Simulation summary

At the HSE level, the (110) surface of C8H10BaN2O7 in C2/c (ending in H over BaHO, from the bulk band edges) shows an ionization potential of 6.35 eV.
According to HSE, a Ba5Cd2Sb4O2(001) slab in C2/m (Ba-terminated, with O beneath, from the bulk band edges) has an ionization potential of 2.19 eV.
According to r²SCAN, a (10-2)-oriented surface of caesium sulfamate (CsNH2SO3) in P2_1/c (terminated by a half layer of H, with N, a half layer of H and O beneath, from the bulk band edges) has an ionization potential of 5.94 eV.
According to r2SCAN+U, a CaMoSiO5(100) slab in C2/c (O-terminated, with O and CaMoSiO beneath, from the bulk band edges) has an ionization potential of 5.30 eV.
At the r²SCAN level, a (10-10)-oriented surface of plutonium(III) chloride (PuCl3) in P6_3/m (Cl-terminated, with Cl and Pu beneath, from the bulk band edges) shows an ionization potential of 6.25 eV.
At the HSE level, the (001) surface of Sc2Te3 in P21/m (ending in Te over Sc, from the bulk band edges) shows an ionization potential of 6.51 eV.
According to HSE, a BaCu2O3(101) slab in Cmmm (BaCu2O3-terminated, with BaCu2O3 beneath, from the bulk band edges) has an ionization potential of 4.43 eV.
According to HSE, a CuGaSeS(110) slab in Cc (Se-terminated, with Ga beneath, from the bulk band edges) has an ionization potential of 5.71 eV.
At the HSE level, a Mg2Sn3O8(21-30) slab in P6_3mc (O-terminated, with a half layer of O and Sn2O2 beneath, from the bulk band edges) shows an ionization potential of 7.71 eV.
At the r²SCAN level, a Ti2Mn2CoIrSi2(101) slab in P-4m2 (terminated by 2 Ti, with CoIr beneath, from the bulk band edges) shows an ionization potential of 3.25 eV.
According to r2SCAN+U, the (100) surface of Ti2VO5 in C2/c (ending in O over Ti, from the bulk band edges) has an ionization potential of 4.56 eV.
At the r2SCAN+rVV10 level, a (001)-oriented surface of molybdenum(IV) telluride (MoTe2) in Cmce (Te-terminated, with Mo, pattern: 2 of 2 that end so beneath, from the bulk band edges) shows an ionization potential of 5.00 eV. When MoTe2 (P63/mmc) is measured, the ionisation energy is 4.9 eV ((0001) face, photoemission).
At the HSE level, a (001)-oriented surface of sillimanite (Al2SiO5) (AlSiO2-terminated, with 2 O beneath, from the bulk band edges) shows an ionization potential of 9.71 eV.
According to r²SCAN, a langasite-type La3Ga5HfO14(10-10) slab (O-terminated, with GaO beneath, from the bulk band edges) has an ionization potential of 6.92 eV.
According to r²SCAN, a NbP2S8(001) slab in P-4n2 (S-terminated, with 2 S, P and S beneath, from the bulk band edges) has an ionization potential of 5.79 eV.
At the HSE level, the (001) surface of C4H10N2O10Zn in C2/c (ending in H over O and H, from the bulk band edges) shows an ionization potential of 8.16 eV.
According to HSE, a hexagonal tungsten silicide(10-10) slab (terminated by a half layer of Si, with Si beneath, from the bulk band edges) has an ionization potential of 4.23 eV.
According to r2SCAN+rVV10, a BaGa2Se4(010) slab in Cccm (terminated by a half layer of Ba, with Se beneath, from the bulk band edges) has an ionization potential of 4.19 eV.
According to r²SCAN, a (210)-oriented surface of CaScO(BO3) in Pnma (terminated by 3 O, with OB beneath, from the bulk band edges) has an ionization potential of 6.06 eV.
According to HSE, a Ca4MgSe5(10-17) slab in R-3m (terminated by a half layer of Mg, with Se beneath, from the bulk band edges) has an ionization potential of 5.21 eV.
At the r2SCAN+rVV10 level, a stibnite diantimony trisulfide(201) slab in Pnma (terminated by 2 Sb, with 2 S, 2 S, S (out of SbS), Sb (out of SbS), Sb, a half layer of S and 2 S beneath, from the bulk band edges) shows an ionization potential of 5.76 eV.
At the r2SCAN+U level, a (001)-oriented surface of chromium orthoniobate (CrNbO4) in C2/m (terminated by 2 O, with Cr beneath, from the bulk band edges) shows an ionization potential of 6.06 eV.
At the HSE level, a Sr2Fe3O3Se2(100) slab in Pbam (O-terminated, with Fe and SrSe beneath, from the bulk band edges) shows an ionization potential of 5.00 eV.
At the r²SCAN level, a monoclinic silver sulfocyanide(10-1) slab (S-terminated, with C beneath, from the bulk band edges) shows an ionization potential of 5.94 eV.